F4 H2 Hg1 (C2/m, #12), at a pressure of 3 GPa; optB88-vdW (remark: without LO-TO splitting); maximum zone-center phonon frequency (no LO-TO splitting): 1845 cm⁻¹
As2 Ca1 O8 Sn1 (C2/m, #12); PBEsol; frequency of the lowest Γ-point optical mode (negative values denote imaginary frequencies): 35.38 cm⁻¹; average electronic part of the relative permittivity: 3.430; long-wavelength index of refraction (isotropic average): 1.852
Al1 Cu1 Pt2 (I4/mmm, #139); HSE06; θD^el: 328.4 K
Al1 Pt1 Ti1 (P6_3/mmc, #194); AM05; electronic DOS in a window of about ±0.2 eV centered on the Fermi energy: 0.688 states/eV per atom